Computed values

Compound  Symmetry  Method  Result
rhombohedral HfU3Tl2O12  R-3m  DFT (r2SCAN)  quadrupole coupling size (Hf) 114 MHz; highest NQR line (Hf) 24.5 MHz
orthorhombic ZnSc3N  Cmmm  DFT (r2SCAN)  quadrupole coupling size (N) 0.128 MHz; highest NQR line (N) 0.110 MHz
monoclinic Ba6As2NBr3  C2/m  r2SCAN+rVV10  quadrupole coupling size (N) 0.239 MHz; highest NQR line (N) 0.209 MHz
orthorhombic ZnErCsTe3  Cmcm  r2SCAN+rVV10  quadrupole coupling size (Zn) 7.74 MHz; highest NQR line (Zn) 2.20 MHz
orthorhombic InBiBa2Te5  Cmc21  r2SCAN+rVV10  quadrupole coupling size (In) 110 MHz; highest NQR line (In) 16.9 MHz
orthorhombic Pd5CaSb2  Immm  DFT (r2SCAN)  quadrupole coupling size (Sb) 187 MHz; highest NQR line (Sb) 53.9 MHz
orthorhombic PtRuMoV  Pmmm  DFT (r2SCAN)  quadrupole coupling size (Mo) 0.652 MHz; highest NQR line (Mo) 0.189 MHz; field gradient Vzz (Ru) 2.64 ×10²¹ V/m²; field gradient's asymmetry (Ru) 0.69; quadrupole coupling size (Ru) 29.4 MHz; highest NQR line (Ru) 8.19 MHz
tetragonal V4S9Br4  P4/nmm  r2SCAN+rVV10  quadrupole coupling size (Br) 199 MHz; highest NQR line (Br) 101 MHz
orthorhombic NiCo2Hf2  Immm  DFT (r2SCAN)  quadrupole coupling size (Co) 10.8 MHz; highest NQR line (Co) 2.28 MHz; field gradient Vzz (Ni) 2.08 ×10²¹ V/m²; field gradient's asymmetry (Ni) 0.13; quadrupole coupling size (Ni) 8.13 MHz; highest NQR line (Ni) 4.08 MHz
Y2CrZnAs2O2  P-4m2  DFT (r2SCAN)  quadrupole coupling size (As) 43.9 MHz; highest NQR line (As) 22.0 MHz
tetragonal AgRuLa2N  P4/mmm  DFT (r2SCAN)  quadrupole coupling size (Ru) 191 MHz; highest NQR line (Ru) 57.2 MHz; field gradient Vzz (Ag) -2.36 ×10²¹ V/m²; field gradient's asymmetry (Ag) 0.00; field gradient Vzz (N) -3.14 ×10²¹ V/m²; field gradient's asymmetry (N) 0.00
monoclinic ordered K0.5Na1.5CuP  Pm  DFT (r2SCAN)  quadrupole coupling size (Cu) 52.6 MHz; highest NQR line (Cu) 26.5 MHz